Calculated properties

triclinic Ba2LaRuO6 (space group #2); HSE06 hybrid DFT; calculated VBM–CBM gap 2.21 eV
Sr3Mg2Cu2As4 (space group P-3m1); HSE06 hybrid DFT; calculated VBM–CBM gap 1.07 eV
rhombohedral BaMoF6 (space group #148), +2.25% shear deformation between [11-20] and [0001]; DFT (PBEsol); calculated VBM–CBM gap 0.00 eV
triclinic C2H8Cl2N4S2Zn (space group #2); mBJ; calculated VBM–CBM gap 5.17 eV
La4RhAu2In (space group R-3m), at 1.5 GPa; DFT (PBEsol); calculated VBM–CBM gap 0.00 eV
tetragonal Fe2InS2 (space group #139); HSE06 hybrid DFT; calculated VBM–CBM gap 0.00 eV
monoclinic Cd2Pb8Se3STe6 (space group #6); SCAN0 (remark: doubtful: the cells may differ in a second way, such as a distortion that only some of them made, so their differences needn't come from the stated change); calculated VBM–CBM gap 1.80 eV
monoclinic C4H3BrN2 (space group #14); HSE06+D3(BJ); calculated VBM–CBM gap 4.55 eV
wurtzite magnesium telluride (space group #186); DFT-LDA; calculated VBM–CBM gap 2.13 eV; vs lab value: band gap = 3.49 eV (β, wurtzite, direct)
monoclinic BiVSe4 (space group #12), using the BiTaSe4 cell parameters; r2SCAN+D3(BJ); calculated VBM–CBM gap 0.00 eV
rhombohedral FeIr2Zn (space group #166), AFM ↑↑↓↓; HSE12s; calculated VBM–CBM gap 0.00 eV
VMn2 (space group Fd-3m); HSE06 hybrid DFT; calculated VBM–CBM gap 0.00 eV
hexagonal ZrNi7 (space group #187); HSE06 hybrid DFT (remark: doubtful: the cell isn't fully relaxed); calculated VBM–CBM gap 0.00 eV
cubic selenium hexafluoride (SeF6) (space group #229), at p = 6 GPa; evGW0@r2SCAN; calculated VBM–CBM gap 10.64 eV
trigonal Tl2LiMnH6 (space group #164); PBEsol+DMFT; calculated VBM–CBM gap 0.00 eV
orthorhombic Lu3Bi3Al2N (space group #42), using the Lu3Sc3Al2N cell parameters; HISS; calculated VBM–CBM gap 0.00 eV
orthorhombic Sc5AsBi4 (space group #71); DFT (PBEsol); calculated VBM–CBM gap 0.00 eV
orthorhombic Pb2SnS3 (space group #59), +0.5% isotropic strain within the (001) plane; HSE06 hybrid DFT; calculated VBM–CBM gap 1.21 eV
trigonal Tc3Si2Te6 (space group #163); HSEsol (remark: doubtful: a missing or small moment may come from starting with too little spin, or none); calculated VBM–CBM gap 0.00 eV
monoclinic Sc6As4TeS (space group #12), under uniaxial strain of -2% in the [001] direction; HSE06 hybrid DFT; calculated VBM–CBM gap 0.00 eV
monoclinic HfTa2Se4 (space group #12); HSE06 hybrid DFT; calculated VBM–CBM gap 0.00 eV
tetragonal Be2CuScTe4 (space group #121); HSE06 hybrid DFT; calculated VBM–CBM gap 2.02 eV
orthorhombic Pb4Sn3S7 (space group #44), under uniaxial strain of -1.5% in the [100] direction; HSE12; calculated VBM–CBM gap 0.18 eV
tetragonal aluminium monoxide (AlO) (space group #92); DSH; calculated VBM–CBM gap 5.15 eV